DFT results

Task: estimate the r2SCAN+rVV10 result for a vacuum-separated HfO2 (-101) slab containing 8 cation layers and constructed from the monoclinic structure (space group P21/c) (zero adsorbate coverage) (remark: not checked against measurements).
Answer: mean surface M–(μ_2-O) bond distance 2.01 angstrom, mean net Bader charge of surface O coordinated to 2 metal atoms -1.27 e, mean surface M–(μ_3-O) bond distance 2.11 angstrom and mean net Bader charge of surface O coordinated to 3 metal atoms -1.30 e

Q: What does r2SCAN+rVV10 give for a vacuum-separated Hf0.5Zr0.5O2 (001) slab containing 6 cation planes and constructed from the non-centrosymmetric orthorhombic structure (space group Pca2_1) (polar axis c, Hf and Zr in alternate planes, at -3% biaxial strain, with 1 × (OH⁻ added on the positive face and H⁺ added on the negative face) per 25 Å² cell) (remark: not checked against measurements)?
A: The ⟨dM–O⟩ for μ_2-O at the positive polar surface is 1.99 angstrom, the average Bader charge on O atoms bonded to 2 cations at the positively polarized surface is -1.28 e, the ⟨dM–O⟩ for μ_4-O at the positive polar surface is 2.18 angstrom, the average Bader charge on O atoms bonded to 4 cations at the positively polarized surface is -1.35 e, the average cation–OH bond length for 2-fold coordinated OH on the positive polar surface is 2.20 angstrom and the average net Bader charge of 2-fold cation-coordinated OH at the positive polar surface is -0.70 e.